{"compound": "θ-Al2O3", "space_group": "C2/m", "system": "vacancy of O next to a vacancy of O, charge +1, spin 1/2, on the O site with 3 Al at a mean 1.83 Å and the O site with 3 Al at a mean 1.79 Å, about C1 symmetry, nucleus: Al with 5 O at 1.84 to 1.98 Å, 3.32 Å from the atom with the most spin", "method": "HSE06", "remark": "this charge is never the stable one; the isotropic part lacks core polarization", "smallest-magnitude principal component of A(²⁷Al) [MHz]": 69.2, "aluminum-27 A-tensor principal value ranked second by magnitude [MHz]": 69.4, "largest-magnitude principal value of the ²⁷Al hyperfine tensor [MHz]": 92.0}